Simulation summary

r²SCAN gives tetragonal ThCr$_{2}$Si$_{2}$C in P4/mmm a D$_{calc}$ of 7.70 g/cm^3, a formation energy ΔE$_{cp}$ relative to the most competing phases of 26 meV atom⁻¹, a cohesive energy per atom of 5.43 eV/atom and a DOS(E$_{F}$) of 0.58 per eV per atom.
r2SCAN+rVV10 gives trigonal Pt$_{3}$Bi$_{4}$S$_{2}$ in P31m a D$_{calc}$ of 11.56 g/cm^3, a formation energy ΔE$_{cp}$ relative to the most competing phases of 125 meV atom⁻¹, a cohesive energy per atom of 4.10 eV/atom and a DOS(E$_{F}$) of 0.32 per eV per atom.
r2SCAN+rVV10 predicts that cubic Y$_{3}$Cu$_{3}$Sb$_{4}$ in I$\bar{4}$3d has a D$_{calc}$ of 7.26 g/cm^3, a formation energy ΔE$_{cp}$ relative to the most competing phases of 1 meV atom⁻¹ and a cohesive energy per atom of 4.51 eV/atom.
Experimentally, PtGeSe (Pca21) has a density of 10.52 g/cm³ (orthorhombic, X-ray density). r2SCAN+rVV10 gives orthorhombic PtGeSe in Pca2$_{1}$ a D$_{calc}$ of 10.45 g/cm^3, a formation energy ΔE$_{cp}$ relative to the most competing phases of -201 meV atom⁻¹ and a cohesive energy per atom of 4.92 eV/atom.
r2SCAN+rVV10 predicts that Ba16Sn7SiS32 in P1 has a D$_{calc}$ of 4.25 g/cm^3, a formation energy ΔE$_{cp}$ relative to the most competing phases of 4 meV atom⁻¹ and a cohesive energy per atom of 4.62 eV/atom.
r²SCAN predicts that monoclinic Zr$_{2}$CuSi$_{2}$ in C2/m has a D$_{calc}$ of 6.14 g/cm^3, a formation energy ΔE$_{cp}$ relative to the most competing phases of 7 meV atom⁻¹, a cohesive energy per atom of 5.73 eV/atom and a DOS(E$_{F}$) of 0.42 per eV per atom.
r²SCAN predicts that MgTi2Si2 in P4/mbm has a D$_{calc}$ of 3.71 g/cm^3, a cohesive energy per atom of 4.59 eV/atom and a DOS(E$_{F}$) of 0.763 per eV per atom.
r²SCAN gives U2Ni2Sn in P4/mbm a D$_{calc}$ of 12.02 g/cm^3, a formation energy ΔE$_{cp}$ relative to the most competing phases of 67 meV atom⁻¹, a cohesive energy per atom of 4.97 eV/atom and a DOS(E$_{F}$) of 0.80 per eV per atom.
rev-vdW-DF2 predicts that tetragonal Pb$_{2}$InI$_{5}$ in I4/mcm has a D$_{calc}$ of 6.53 g/cm^3 and a formation energy ΔE$_{cp}$ relative to the most competing phases of 12 meV atom⁻¹.
r2SCAN+rVV10 predicts that CeNi4Zn in P-6m2 has a D$_{calc}$ of 8.83 g/cm^3, a formation energy ΔE$_{cp}$ relative to the most competing phases of 59 meV atom⁻¹, a cohesive energy per atom of 4.57 eV/atom and a DOS(E$_{F}$) of 0.91 per eV per atom.
When ZnSe (P63mc) is measured, the density is 5.26 g/cm³ (wurtzite, 300 K). When ZnSe (F-43m) is measured, the cohesive energy is 2.58 eV per atom (heats of formation). r²SCAN gives wurtzite zinc monoselenide a D$_{calc}$ of 5.27 g/cm^3, a formation energy ΔE$_{cp}$ relative to the most competing phases of -523 meV atom⁻¹ and a cohesive energy per atom of 2.85 eV/atom.
r²SCAN gives monoclinic BaZnGaF$_{7}$ in P2$_{1}$/c a D$_{calc}$ of 5.14 g/cm^3, a formation energy ΔE$_{cp}$ relative to the most competing phases of -4 meV atom⁻¹ and a cohesive energy per atom of 4.50 eV/atom.
HSE06 predicts that orthorhombic Nd$_{3}$MoO$_{7}$ in P2$_{1}$2$_{1}$2$_{1}$ has a D$_{calc}$ of 6.78 g/cm^3 and a formation energy ΔE$_{cp}$ relative to the most competing phases of 18 meV atom⁻¹.
r²SCAN predicts that CsCl-type SrCd has a D$_{calc}$ of 5.03 g/cm^3, a formation energy ΔE$_{cp}$ relative to the most competing phases of -12 meV atom⁻¹, a cohesive energy per atom of 1.77 eV/atom and a DOS(E$_{F}$) of 0.69 per eV per atom.
r²SCAN gives tetragonal ZrTa$_{3}$C$_{4}$ in I4/mmm a D$_{calc}$ of 12.30 g/cm^3, a formation energy ΔE$_{cp}$ relative to the most competing phases of 16 meV atom⁻¹, a cohesive energy per atom of 8.25 eV/atom and a DOS(E$_{F}$) of 0.29 per eV per atom.
revTPSS predicts that hexagonal SrLaGa$_{4}$ in P6/mmm has a D$_{calc}$ of 5.77 g/cm^3 and a DOS(E$_{F}$) of 0.32 per eV per atom.
r²SCAN predicts that rhombohedral Pb$_{2}$TeS in R$\bar{3}$m has a D$_{calc}$ of 7.80 g/cm^3, a formation energy ΔE$_{cp}$ relative to the most competing phases of 24 meV atom⁻¹ and a cohesive energy per atom of 3.27 eV/atom.
Experimentally, Ni2HfSn (Fm-3m) has a density of 11.35 g/cm³ (AlCu2Mn type, powder, X-ray density). r²SCAN predicts that Heusler Ni$_{2}$HfSn has a D$_{calc}$ of 11.40 g/cm^3, a formation energy ΔE$_{cp}$ relative to the most competing phases of 71 meV atom⁻¹, a cohesive energy per atom of 5.21 eV/atom and a DOS(E$_{F}$) of 0.47 per eV per atom.
r2SCAN+rVV10 predicts that Sm2(CN2)3 in R-3c has a D$_{calc}$ of 3.67 g/cm^3 and a formation energy ΔE$_{cp}$ relative to the most competing phases of 62 meV atom⁻¹.
r2SCAN+rVV10 gives tetragonal PbSn$_{3}$ in P$\bar{4}$m2 a D$_{calc}$ of 6.43 g/cm^3, a formation energy ΔE$_{cp}$ relative to the most competing phases of 86 meV atom⁻¹, a cohesive energy per atom of 3.29 eV/atom and a DOS(E$_{F}$) of 0.09 per eV per atom.
r²SCAN predicts that orthorhombic Cu$_{5}$Au in Cmmm has a D$_{calc}$ of 11.38 g/cm^3, a formation energy ΔE$_{cp}$ relative to the most competing phases of 8 meV atom⁻¹, a cohesive energy per atom of 3.84 eV/atom and a DOS(E$_{F}$) of 0.30 per eV per atom.
r2SCAN+rVV10 gives rhombohedral CaTiSb$_{2}$ in R$\bar{3}$m a D$_{calc}$ of 5.30 g/cm^3, a formation energy ΔE$_{cp}$ relative to the most competing phases of 48 meV atom⁻¹, a cohesive energy per atom of 3.99 eV/atom and a DOS(E$_{F}$) of 0.29 per eV per atom.
r²SCAN gives MgSn(BO3)2 in R-3 a D$_{calc}$ of 4.51 g/cm^3, a formation energy ΔE$_{cp}$ relative to the most competing phases of -22 meV atom⁻¹ and a cohesive energy per atom of 5.95 eV/atom.
In experiments on Ca0.5Th0.5AsO4 (alloy, zircon, I41/amd), the density is 5.489 g/cm³ (X-ray density from lattice constants). r²SCAN predicts that CaTh(AsO4)2 in I-4m2 has a D$_{calc}$ of 5.45 g/cm^3, a formation energy ΔE$_{cp}$ relative to the most competing phases of -48 meV atom⁻¹ and a cohesive energy per atom of 5.59 eV/atom.
r²SCAN gives CrB-type YCo a D$_{calc}$ of 5.87 g/cm^3, a formation energy ΔE$_{cp}$ relative to the most competing phases of 17 meV atom⁻¹, a cohesive energy per atom of 4.52 eV/atom and a DOS(E$_{F}$) of 0.26 per eV per atom.
r2SCAN+U predicts that triclinic Cs$_{24}$Cr$_{7}$MoO$_{28}$ in P1 has a D$_{calc}$ of 4.80 g/cm^3 and a formation energy ΔE$_{cp}$ relative to the most competing phases of 11 meV atom⁻¹.
r²SCAN predicts that LaSm3 in P63/mmc has a D$_{calc}$ of 6.82 g/cm^3 and a DOS(E$_{F}$) of 1.27 per eV per atom.
r²SCAN gives cubic CaNb$_{31}$N$_{32}$ in Pm$\bar{3}$m a D$_{calc}$ of 8.11 g/cm^3, a formation energy ΔE$_{cp}$ relative to the most competing phases of 221 meV atom⁻¹, a cohesive energy per atom of 6.65 eV/atom and a DOS(E$_{F}$) of 0.47 per eV per atom.
r²SCAN gives Ti3NiAl2N in Fd-3m a D$_{calc}$ of 4.95 g/cm^3, a formation energy ΔE$_{cp}$ relative to the most competing phases of -54 meV atom⁻¹, a cohesive energy per atom of 5.42 eV/atom and a DOS(E$_{F}$) of 0.30 per eV per atom.
r²SCAN gives monoclinic ScNi$_{3}$Ge$_{2}$ in C2/m a D$_{calc}$ of 7.31 g/cm^3, a formation energy ΔE$_{cp}$ relative to the most competing phases of 7 meV atom⁻¹, a cohesive energy per atom of 4.85 eV/atom and a DOS(E$_{F}$) of 0.53 per eV per atom.
r²SCAN predicts that tetragonal Hf$_{3}$SiO$_{8}$ in I$\bar{4}$2m has a D$_{calc}$ of 9.07 g/cm^3, a formation energy ΔE$_{cp}$ relative to the most competing phases of 58 meV atom⁻¹ and a cohesive energy per atom of 7.44 eV/atom.
r2SCAN+rVV10 predicts that monoclinic Cu$_{2}$HgSiTe$_{3}$Se in Cm has a D$_{calc}$ of 6.49 g/cm^3, a formation energy ΔE$_{cp}$ relative to the most competing phases of 23 meV atom⁻¹ and a cohesive energy per atom of 3.18 eV/atom.